Simulation summary

PBEsol predicts that the band of the symmetric C-H stretch of CH3 bonded to Al (one mode per cell) at the reacting site after the step O-SiMe3* + AlMe2(OiPr) → O-AlMe(OiPr)* + SiMe4 (earlier: SiMe3(NMe2) binds at O-H and loses NMe2 as HNMe2) on α-cristobalite SiO2(101) slab bearing 4.9 single silanols (≡Si-OH) per square nanometer of surface (computational cell 1.6 nm² in area) (remark: not checked against measurements; the product may have lower forms; rough, from few k-points) has an in-plane IR intensity per cell (x + y) of 0.9 km/mol. DD-PBE0 on HSE06 geometries gives Ti(Hf)–V(O) in polar orthorhombic hafnia [Pca2_1] (charge -2, spin 1, on the O site with 4 Hf at a mean 2.18 Å, about C1 symmetry, nucleus: Hf with 6 O at 2.06 to 2.22 Å, 3.21 Å from the atom with the most spin) (remark: hardly checked against measurements for such a metal; the electron may be partly the host's own; the isotropic part lacks core polarization) a Hf-177 isotropic HFCC of -6.58 MHz and a dipolar ¹⁷⁷Hf hyperfine coupling constant T (A∥ = a_iso + 2T) of 0.40 MHz. rev-vdW-DF2//r²SCAN+rVV10 gives the reaction 1/2 S2(g) → S(surface) on initially bare Rh(100), after adsorbing 10.5 S per nm² (1.15 nm² cell) (remark: r2SCAN+rVV10 missed its lab check; a rebuilt layer, which a real surface needn't reach; r2SCAN+rVV10's magnetism here may be an artefact) a mean reaction energy between zero coverage and this coverage of -2.64 eV and a mean reaction energy between 7.0 nm⁻² and this coverage of -0.90 eV. HSE06 on r²SCAN geometries gives one excess Co atom in amorphous carbon hydrogenated to 36 at.% H (charge state +1, EF at midgap, averaged over the lowest-energy site of each cell) (remark: not checked against measurements; the glass is a bond-switching model) an E_sol (ref. free Co atom) of -1.40 eV. r²SCAN molecular dynamics gives the recoil ejection of W from the surface of initially bare W(110), then modified (added O: 1.2 per nm²) (kick along the outward normal to the W atom, which has 10 W-W and 1 W-O bonds to the surface and lies 1.16 Å below the highest atom, 0.85 nm² cell at 0 K, one trajectory after a recoil of 11.45 eV) a W height change z(159.25 fs) − z(0) of 3.53 Å, a W height change z(207.25 fs) − z(0) of 4.03 Å and a W height change z(261.25 fs) − z(0) of 4.51 Å. PBE0-D4//rev-vdW-DF2 predicts that Os3(CO)10H2 (solid) (crystal of discrete molecules packed in P-1, 2 f.u. in the primitive cell) (remark: the same calculation in rev-vdW-DF2 missed its lab check on differences between like compounds; melting and decomposition are ignored; this method overstates metal-organics' vapor pressures, on average over tenfold) has a decadic logarithm of the saturation pressure p_sat in Pa at 0 °C of -2.6, a decadic logarithm of the saturation pressure p_sat in Pa at 25 °C of -0.8, a decadic logarithm of the saturation pressure p_sat in Pa at 50 °C of 0.6, a decadic logarithm of the saturation pressure p_sat in Pa at 100 °C of 2.9 and a temperature giving 1 Torr saturation vapor pressure over the solid of 354 K. r²SCAN with half a core hole predicts that an O atom (neighbours Ga at 1.82 Å (which has 4 O), Zn at 2.04 Å (4 O), In at 2.15 Å (5 O); 4.0 Å from the defect) at an O vacancy (charge 0; the missing O was bonded to 2 In and 1 Zn; nearest metals Zn at 1.6 Å, In at 1.9 Å, In at 1.9 Å, Ga at 3.3 Å and Zn at 3.6 Å) in a-InGaZnO4 (cooling rate 3 K/ps) (broadened by 1 eV, energy scale aligned to the experimental peak of ZnO) (remark: such values missed their lab check; a learned potential made the glass) has an O K-edge absorption onset at a cross section of 0.25 Mb of 531.75 eV, a spectral centroid Ec of the oxygen K-edge absorption in the range 528 to 548 eV of 538.68 eV and an energy of the sole O K-edge XANES peak of 538.4 eV. r²SCAN on HSE06 geometries predicts that Mg(In)–Zr(In) in c-indium(III) oxide (charge +1, spin 1/2, on the In site with 6 O at a mean 2.18 Å and the In site with 6 O at a mean 2.19 Å, about C1 symmetry, nucleus: Zr with 6 O at 2.05 to 2.20 Å, part of the defect, 4.98 Å from the atom with the most spin) (remark: the isotropic part lacks core polarization; in a test radical the isotropic part was over 25% off the all-electron value) has a Zr-91 spin-dipolar hyperfine constant A_dip (A∥ = A_iso + 2A_dip) of -0.10 MHz. LAK on r²SCAN geometries gives a Zn atom (bonded to 4 O; 3.81 Å from the defect) at interstitial H (charge -1; as H on metal; nearest metals Zn at 1.6 Å, Zn at 1.7 Å, In at 3.1 Å, In at 3.4 Å and Zn at 3.4 Å) in a-In–Ga–Zn–O with cation ratio In:Ga:Zn = 5:1:6 (remark: such values missed their lab check; a learned potential made the glass; usually not the lowest form at this charge; includes a lasting rearrangement of the glass) a ⁶⁷Zn quadrupolar coupling constant C_Q of -27.5 MHz. LDA gives a SnSSe/SnS2 van der Waals bilayer sliding from AbC AbC to AbC BcA stacking, upper SnSSe layer with S facing SnS2, Se facing vacuum and Sn in between (stacking notation starts at the bottom, capitals mark anions, common in-plane lattice imposed on the layers) (remark: not checked against measurements) a cell parameter a of 3.656 Å, a change in the electrostatic potential step (top vacuum minus bottom vacuum) of -3.2 mV, a switchable out-of-plane polarization P_2D (half the absolute change in dipole per area) of 0.014 pC/m, an interlayer sliding barrier out of the AbC AbC stacking of 37.07 meV per unit cell, a sliding barrier per unit area out of AbC AbC stacking of 3.202 meV/Å^2 and an interlayer sliding barrier out of the AbC BcA stacking of 8.38 meV per unit cell. HSE06//r²SCAN+rVV10 predicts that HF/Si(111)-(2×2) (adatoms plus rest atoms) at 0.7 HF nm⁻², from the clean surface (periodic surface cell, 1.53 nm² in area) (remark: a rebuilt layer, which a real surface needn't reach; r2SCAN+rVV10 missed its lab check on level shifts) has an Ev of the slab's upper half relative to E_vac of -4.90 eV and a conduction band minimum of the slab's upper half relative to vacuum of -4.36 eV. HSE06-D3(BJ)//r²SCAN+rVV10 gives the reaction Ca* + 2 HCl(g) + CO(g) → Ca vacancy holding 2 H + CaCl2(CO)(g) at a top Ca atom (originally bonded to 5 O) on clean CaO(100) (periodic surface cell, 1.37 nm² in area) (remark: not checked against measurements) a total reaction energy per atom removed of -0.07 eV. r²SCAN-D4/SMD//B3LYP-D4 predicts that the conversion of H2O and Si(OH)3(OGeF3) to Si(OH)4 and GeF3(OH) in an aqueous medium (in pure water, 1 M undissociated molecules, continuum solvation only) (remark: checked against only a few measurements) has a Gibbs free energy change for the reaction at 25 °C of -11.2 kJ/mol. harmonic transition-state theory on rev-vdW-DF2 predicts that the dissociation of adsorbed HfF2 into adsorbed HfF and F on the Hf/N-terminated HfN(100) surface (remark: this method missed its lab check on barriers) has a log10 of the forward rate coefficient in s⁻¹ at 200 °C of -6.1, a log10 of the forward rate coefficient in s⁻¹ at 300 °C of -2.8, a log10 of the forward rate coefficient in s⁻¹ at 400 °C of -0.4 and a log10 of the reverse rate constant in s⁻¹ at 300 °C, per site at unit coverages of 5.0. ωB97M-V/SMD//B3LYP-D4 predicts that the intermediate in the aqueous cleavage of the Mo-O bond of MoO2(OH)-OMoO2OH (a cluster model of MoO3) by HF (2 further explicit waters, etchant at 1 mol/L, a path on which the metal first binds the new group; at this point: with the bond whole and a new group other than water on the metal) has a Wiberg bond index of the Mo–O bond to the leaving group of 0.66, an IAO atomic charge at the Mo centre of 1.92 e, a q_IAO(leaving O) of -0.80 e and a Wiberg index of the Mo–F bond just formed of 0.58. r²SCAN ΔSCF on r²SCAN+rVV10 geometries predicts that a Ti atom (in C6H18N3Ti; bonded to 3 N, and to Ge of the surface) of the adsorbed product of the step Ti(NMe2)4 → Ti(NMe2)3* + NMe2* on adsorbate-free Ge(100) with buckled Ge-Ge dimers in a p(2×2) arrangement (at a coverage of 0.78/nm²) (remark: its lab check passed, but had no case like this; its calibration, in a metal, may not carry over; the product may have lower forms; less sure, as electrons probably drifted into a level that the hole pulls down; less sure for a transition metal in a compound) has a Ti 2p3/2 binding energy (referenced to the vacuum level of the adsorbate-free surface, calibrated to one measured line) of 460.43 eV. PBEsol gives randomly placed F atoms on Ni sites in NiAl [Pm-3m] (2.8 per 100 lattice sites, or 6% of the Ni sites) (remark: many defects may have changed form on relaxing) an electronic density of states at the Fermi energy, N(EF) of 0.38 states/(eV atom). r2SCAN gives a silicon dangling bond back-bonded to three oxygen atoms near the interface of SiO2 with Si(001) (3.1 Å into the amorphous SiO2 from interface 1, total charge 0, reaction: Si• + HCl → Si-Cl + H) (remark: one path at one site in one model; not checked against measurements) an IS energy referenced to the separated reactants, neutral dangling bond and gas-phase HCl of -0.26 eV, an energy at the top of the minimum-energy path relative to the unreacted neutral dangling bond and isolated HCl of 0.19 eV, a ΔEFS vs. DB⁰ + HCl(g) of -0.55 eV and an asymptotic reaction energy (separated reactants to separated products) of -0.50 eV. r²SCAN-D4//ωB97X-D3(BJ) predicts that the gas-phase dissociative ionization e⁻ + LaH(OEt)2 → LaH(OEt) + OEt⁺ (rearranged) + 2 e⁻ (remark: not checked against measurements) has a minimum energy thermochemically required for the reaction at 0 K of 10.96 eV. r²SCAN+rVV10 predicts that a F(S) center in galena (lead(II) sulfide) has a nearest-neighbour F–Pb distance, charge state +1 of 2.56 Å and a displacement of F from the lattice site in charge state +1 of 0.69 Å. TASK on r²SCAN+rVV10 geometries predicts that a short-circuited TiN(111)/Al0.67Sc0.33N(0001)/TiN(111) capacitor with a wurtzite film and Ti-terminated electrodes (8 cation planes thick, ordered alloy with zigzag chains of the rarer cation, rock-salt TiN strained to fit the film, abrupt single-domain model, with W in place of the metal of the electrode's first plane at its top interface) (remark: not checked against measurements; the electrode is strained by up to 5.6%; an electrode reconstructed; such voltages were far off in lab checks, mostly with the wrong sign) has an internal bias voltage at zero displacement field (top minus bottom electron barrier height) of -0.07 V. PBEsol on r²SCAN+rVV10 geometries predicts that a shorted capacitor of wurtzite Al0.67Sc0.33N (0001) between Mo(110) electrodes (8 cation planes thick, ordered alloy with zigzag chains of the rarer cation, bcc Mo strained to fit the film, single domain, with 1/3 O added for each outermost cation at its top interface, polarized away from the top interface) (remark: not checked against measurements; an interface reacted) has an out-of-plane electric field in the film (negative when opposite to the polarization) of 0.1 MV/cm. ωB97M-V//ωB97X-D3(BJ) gives hfac⁻ formation by DEA to gaseous GeCl3(1,1,1,5,5,5-hexafluoropentane-2,4-dionato), with GeCl3 as the neutral co-fragment (hfac: hexafluoroacetylacetonato) (remark: not checked against measurements) a minimum energy thermochemically required for the reaction at 0 K of -1.04 eV. r2SCAN gives Be migration by the vacancy mechanism in Ti5Si3 [P63/mcm] (on Ti's site, paired with a vacancy of Ti) a magnetic moment of Be at the transition state of 0.01 μB, a relaxation volume at the saddle point of -5.0 Å^3, a shortest Be-Si interatomic distance at the saddle point of 2.44 Å and a shortest Be-Ti interatomic distance at the saddle point of 2.52 Å. TASK gives an O vacancy near the Al2O3/Ga-terminated GaAs(001) interface (0.1 Å into the amorphous Al2O3 from interface 2, the lower cation-terminated (001) face of GaAs against Al2O3, at a site bonded to 1 Al + 2 Ga) (remark: one site in one model; shallow levels aren't counted; a lower structure may be missing) a thermodynamically stable charge state for EF at the GaAs valence band maximum of 2 e and a q(EF = E_CBM), GaAs of -1 e. HSE06 on r²SCAN geometries predicts that an In atom (bonded to 5 O; 2.73 Å from the defect) at an O vacancy holding one H (charge +1; as H on metal; the missing O was bonded to 3 In and 1 Zn; nearest metals In at 2.1 Å, Zn at 2.4 Å, In at 2.6 Å, In at 2.7 Å and In at 3.0 Å) in indium zinc oxide (amorphous, 2 In per 1 Zn) (remark: such values missed their lab check, which had only other elements; a learned potential made the glass; includes a lasting rearrangement of the glass) has a quadrupole coupling constant C_Q of ¹¹⁵In of -372 MHz. rev-vdW-DF2 gives the reaction CH3CH2I* → CH3CHI* + H* on Ru(0001) precovered with 1.9 chd per nm² (1.59 nm² cell, chd: 1,3-cyclohexadiene) (remark: this method missed its lab check on clean surfaces' barriers; only an estimate, as no saddle converged; the clean surface's cell may differ in width; the clean surface's value is doubtful; further bonds break past the saddle; the top lies below the separated reactants or products) a transition-state energy relative to that on the clean surface, both referenced to the gas phase of 0.66 eV. r²SCAN+rVV10 gives a single Zr adatom at a close-packed step on the Ir(100) surface a dNN(Ir) at the step foot of 2.62 Å, a q_Bader at the step foot of 1.65 e and a size of the Hirshfeld local spin moment at the step foot of 0.00 μB. PBEsol on rescaled r²SCAN geometries gives a freestanding 0.71 nm thick membrane with (111) surface orientation, made of scandium trialuminide [Pm-3m] (3 atomic layers thick, top surface covered by an ordered nitrogen overlayer at 3.5 atoms nm⁻², T = 300 K, current ∥ [10-1]) (remark: not checked against measurements; for the clean film: very sensitive to the Fermi level) a ballistic conductance relative to the clean film along the same crystal direction of 1.51. r²SCAN+rVV10 gives La+Mo co-substituted Hf0.5Zr0.5O2 with the tetragonal P42/nmc structure (cation-site fractions: 12.5% La, 6.25% Mo) (no applied stress, one SQS realization with cell contents Hf13Zr13La4Mo2O64) (remark: the tetragonal cell is distorted, and is tetragonal only on average) an average AIM (Bader) charge of La of 2.16 e, an average AIM (Bader) charge of Hf of 2.72 e, an average AIM (Bader) charge of Zr of 2.69 e, an average AIM (Bader) charge of Mo of 2.84 e and an average AIM (Bader) charge of O of -1.32 e. r²SCAN on PBEsol geometries predicts that amorphous Ir50Ta50 (melt-quenched) (remark: a learned potential made the glass) has an approximate Ir contribution to the projected density of states at the Fermi level of 43 % and an approximate Ta contribution to the projected density of states at the Fermi level of 57 %. LAK on r²SCAN geometries predicts that an O atom (bonded to 3 In and 1 Zn; 2.61 Å from the defect) at an O vacancy holding one H (charge -1; as H on metal; the missing O was bonded to 2 In and 1 Ga; nearest metals In at 1.9 Å, In at 2.1 Å, Ga at 2.4 Å, Ga at 3.3 Å and Ga at 3.4 Å) in a-In–Ga–Zn–O with cation ratio In:Ga:Zn = 3:2:1 (remark: such values missed their lab check; a learned potential made the glass; it may ionize in a larger cell; metals trap two of the electrons, and in HSE06 such forms are almost never as stable as charge +1) has a ¹⁷O NMR quadrupolar coupling parameter C_Q of 1.71 MHz.